crystal, symmetry, case, method, bulk modulus B [GPa]
CdPa₂O₆, #162, no spin, DFT (r2SCAN), 104